Computed values

Crystal	System	Functional	Lowest harmonic wavenumber [cm-1]
gaseous Cu(C7H11N2)(C6H12) (C7H11N2 has SMILES CC([NH-])=CC1=NCCC1, C6H12 has SMILES C=CC(C)(C)C)	from the P212121 structure with 4 formula units per primitive unit cell	rev-vdW-DF2	33